Within DFT-r2SCAN, tetragonal AuCoZn6 in P4/mmm is found to have a cobalt 3d occupation number per atom of 8.0, a normalized first moment of the occupied Co 3d projected density of states about E_F of -2.34 eV, a gold 5d occupation number per atom of 9.8, a normalized first moment of the occupied Au 5d projected density of states about E_F of -5.63 eV, a zinc 3d occupation number per atom of 10 and a normalized first moment of the occupied Zn 3d projected density of states about E_F of -8.00 eV. Within r2SCAN+rVV10, monoclinic AsBa6BiSb2 in P21/c is found to have an unsigned quadrupole coupling constant (QCC) of Sb of 95.6 MHz, a highest-frequency Sb NQR line of 27.0 MHz, an As-site V_zz of 4.85 ×10²¹ V/m², an asymmetry parameter η of the As EFG tensor of 0.45, an unsigned quadrupole coupling constant (QCC) of As of 36.5 MHz and a highest-frequency As NQR line of 18.8 MHz.